According to r2SCAN+rVV10, Pnma TcP3(100) on Pmc21 AlGaN2(010) [wurtzite (10-10)] has an ideal work of separation (W_sep) of 2.04 J m-2, a shortest film–substrate distance of 1.75 Å and a dipole-induced potential shift at the interface of 1.08 eV.
According to r2SCAN+rVV10, ScRh3(111) covered by silver(111) has an ideal work of separation (W_sep) of 2.98 J m-2, a shortest film–substrate distance of 2.81 Å and a CPD of 0.389 eV.
According to r2SCAN+rVV10, tellurium(10-10) covered by cesium auride (100) has an ideal work of separation (W_sep) of 0.756 J m-2, a shortest film–substrate distance of 2.57 Å and a dipole-induced potential shift at the interface of -0.385 eV.
At the r2SCAN+rVV10 level, rubidium fluoride (100) covered by AlInN2(100) [wurtzite (11-20)] shows an ideal work of separation (W_sep) of 1.08 J m-2, a shortest film–substrate distance of 1.90 Å and a dipole-induced potential shift at the interface of 5.63 eV.
According to r2SCAN+rVV10, CZTSe(100) covered by diplatinum silicide (100) (remark: this method failed a lab check: work of separation) has an ideal work of separation (W_sep) of 1.39 J m-2.
At the r2SCAN+rVV10 level, Sr2Sn(100) covered by Nb3Te(100) (remark: this method failed a lab check: work of separation) shows an ideal work of separation (W_sep) of 1.54 J m-2.
According to r2SCAN+rVV10, aluminum antimonide (110) covered by sodium(110) (remark: this method failed a lab check: work of separation) has an ideal work of separation (W_sep) of 0.877 J m-2.
At the r2SCAN+rVV10 level, TbNiSb(110) covered by titanium dioxide (110) (P4_2/mnm) shows an ideal work of separation (W_sep) of 1.58 J m-2, a shortest film–substrate distance of 2.13 Å and a dipole-induced potential shift at the interface of 1.10 eV.
At the r2SCAN+rVV10 level, Pa-3 SrN2O6(100) on I4/mmm Sr2TiO4(001) shows an ideal work of separation (W_sep) of 0.278 J m-2, a shortest film–substrate distance of 2.84 Å and a dipole-induced potential shift at the interface of 0.394 eV.
According to r2SCAN+rVV10, hafnium disulfide (0001) covered by cubic gallium nitride (110) has an ideal work of separation (W_sep) of 0.401 J m-2, a shortest film–substrate distance of 2.78 Å and a dipole-induced potential shift at the interface of 0.449 eV.
According to r2SCAN+rVV10, tantalum disulfide (0001) covered by YGe(111) has an ideal work of separation (W_sep) of 1.61 J m-2, a shortest film–substrate distance of 2.34 Å and a CPD of -2.37 eV.
At the r2SCAN+rVV10 level, Fd-3m Si(110) on P63/mmc YSF(0001), fit 2 shows an ideal work of separation (W_sep) of 0.825 J m-2, a shortest film–substrate distance of 1.65 Å and a dipole-induced potential shift at the interface of -0.509 eV.
According to r2SCAN+rVV10, indium(101) on top of lithium niobate-type lithium niobate (11−20) (remark: this method failed a lab check: a work of adhesion's change between two substrates) has a separation work of 0.480 J m-2, an adhesion energy Wad (capped at twice the metal's surface energy) of 0.484 J m-2 and a wetting angle θ of 93.7 deg.
At the r2SCAN+rVV10 level, dysprosium oxide (110) covered by aluminum(100) (remark: this method failed a lab check: work of separation) shows an ideal work of separation (W_sep) of 1.27 J m-2.
According to r2SCAN+rVV10, R-3c RhF3(01-12) on R-3c Ga2O3(01-12) has an ideal work of separation (W_sep) of 1.64 J m-2, a shortest film–substrate distance of 1.84 Å and a dipole-induced potential shift at the interface of 2.33 eV.
At the r2SCAN+rVV10 level, P63/mmc PdTe(10-10) on R3m NiS(11-20) shows an ideal work of separation (W_sep) of 0.966 J m-2, a shortest film–substrate distance of 2.52 Å and a CPD of -0.733 eV.
According to r2SCAN+rVV10, Im-3m Nb(111) on P63/mmc BaAgSb(0001), fit 2 (remark: this method failed a lab check: work of separation) has an ideal work of separation (W_sep) of 1.62 J m-2.
At the r2SCAN+rVV10 level, P4/nmm HfSiS(001) on Fd-3m Si(100) (remark: this method failed a lab check: work of separation) shows an ideal work of separation (W_sep) of 0.764 J m-2.
At the r2SCAN+rVV10 level, gold(111) on top of wurtzite-type beryllium oxide (10−10) (remark: this method failed a lab check: a work of adhesion's change between two substrates) shows a separation work of 0.600 J m-2, an adhesion energy Wad (capped at twice the metal's surface energy) of 0.604 J m-2 and a wetting angle θ of 120 deg.
At the r2SCAN+rVV10 level, zirconium triselenide (001) covered by potassium sulfate (001) shows an ideal work of separation (W_sep) of 0.233 J m-2, a shortest film–substrate distance of 3.26 Å and a dipole-induced potential shift at the interface of -0.391 eV.
At the r2SCAN+rVV10 level, titanium cobalt antimonide (100) covered by silicon diselenide (010) shows an ideal work of separation (W_sep) of 1.72 J m-2, a shortest film–substrate distance of 2.15 Å and a dipole-induced potential shift at the interface of 0.463 eV.
According to r2SCAN+rVV10, Gd3NbO7(010) covered by holmium monosulfide (100) (remark: this method failed a lab check: work of separation) has an ideal work of separation (W_sep) of 0.895 J m-2.
At the r2SCAN+rVV10 level, Fm-3m K2Te(111) on P-6m2 GaSe(0001) shows an ideal work of separation (W_sep) of 0.183 J m-2, a shortest film–substrate distance of 3.32 Å and a dipole-induced potential shift at the interface of -0.558 eV.
According to r2SCAN+rVV10, ruthenium(10-10) covered by Ru4Si3(010) has an ideal work of separation (W_sep) of 4.94 J m-2, a shortest film–substrate distance of 2.31 Å and a CPD of -0.0132 eV.